Simulation summary

r²SCAN+rVV10 predicts that a Si dangling bond (backed by two Si and one Ge, a model of the Pb1 centre) near the interface of SiO$_2$ on Si$_{0.75}$Ge$_{0.25}$(001) coherently strained to Si (1.0 Å into the Si0.75Ge0.25 from interface 1, total charge 0, reaction: Si-H + HF → Si-F + H2) (remark: one path at one site in one model; the reactants have a lower arrangement; the products have a lower arrangement; not checked against measurements) has a reaction energy (final less initial state) of 0.02 eV.
PBE0-D3(BJ) predicts that the gas-phase reaction SiPh(OMe)3 → Si(OMe)3 + Ph (remark: not checked against measurements) has a bond dissociation enthalpy at 298 K of 431.2 kJ/mol and a reaction entropy at 298 K and 1 bar of 191 J/(mol K).